First-principles data

α-cristobalite SiO2(101) surface with 4.9 single silanol groups per nm², C atom (in a molecule with no bond to the surface; bonded to 3 H and C; one of 3 alike) of intact adsorbed B(OEt)3, θ = 0.61 nm⁻² by r2SCAN ΔSCF on r2SCAN+rVV10 geometries (remark: not checked against measurements) → core-level C 1s binding-energy shift (relative to C bonded to 3 H and C in gaseous B(OEt)3) 0.21 eV, initial-state part of the C 1s shift (relative to C bonded to 3 H and C in gaseous B(OEt)3) 0.87 eV, final-state (screening) part of the C 1s shift (relative to C bonded to 3 H and C in gaseous B(OEt)3) -0.66 eV